According to r2SCAN, BaSrCuAsO (Cm) (remark: doubtful: a label or description may not fit the structure that was computed) has an energy relative to the Pm ordering with 57% unlike pairs of 4.346 meV/atom.